compound  system  functional  remark  Zn 1s binding energy shift without final-state effects, relative to the Zn average in the defect-free film [eV]  initial-state ΔBE(Zn 1s) vs. the same atom without the defect [eV]
low-density a-InGaZnO4 (ρ = 5.24 g/cm³)  Zn atom (bonded to 3 O; to 4 O without the defect; 2.51 Å from the defect) at an O vacancy (charge 0; the missing O was bonded to 2 Ga and 2 Zn; nearest metals Ga at 1.5 Å, Ga at 1.6 Å, Zn at 2.5 Å, Zn at 3.3 Å and Zn at 3.6 Å)  r²SCAN  not checked against measurements; a learned potential made the glass; with the core hole its sign may differ  0.82  0.14